First-principles data

According to HSE06, Na2SnO2 in P-1 has a computed E_g^dir of 2.26 eV.
At the r2SCAN+rVV10 level, a neutral Al-site vacancy in MgAl2Te4 in I-4 shows a vacancy-induced Δμ_tot of 1 μ_B.
At the r2SCAN level, the (100) surface of EuGd2BeO5 in P21/c shows a WF of 2.1 eV.
According to r2SCAN, the (01-12) surface plane of Y2NiIr3 in R-3m (spin polarisation off) has an E_surf of 1.9 J m⁻².
At the PBEsol level, HfIr2 in I41/amd shows a D_calc of 19.83 g/cm3, a formation energy with respect to competing phases of -15 meV/atom and a Fermi-level density of states of 0.60 per eV per atom.
According to r2SCAN+rVV10, the (12-30) surface plane of InMo3Te3 in P63/m has an E_surf of 0.3 J m⁻².
At the derived from r2SCAN, and from the RPA on the lowest face (on RPBE's orbitals, with r2SCAN's relaxation) level, wurtzite GaP shows a RPA-based ideal brittle fracture toughness K_G of 0.513 MPa √m.
At the r2SCANh level, Mg25Zn7S32 in P-43m (spin polarisation off) shows a computed energy gap of 4.3 eV.